compound, system, theory, remark, E(solute at its most stable site on either fracture surface) − E(solute on a substitutional site in bulk Ru) [eV]
Cl at the (10-11)[1-210] symmetric tilt grain boundary of hcp Ru, areal solute density 1/0.66 nm⁻², r²SCAN, not checked against measurements, -6.55